First-principles data

P on O's site in MgO (Fm-3m) (charge 0, spin 1/2, about D3d symmetry, nucleus: Mg with 5 O at 1.95 to 2.18 Å and 1 P at 2.31 Å, 2.31 Å from the atom with the most spin, mean of 6 alike) was studied in PBEsol on HSE06 geometries (remark: the isotropic part lacks core polarization), where its ²⁵Mg isotropic hyperfine coupling constant equals -3.68 MHz and its b(²⁵Mg) = (A∥ − a)/2 equals -0.84 MHz.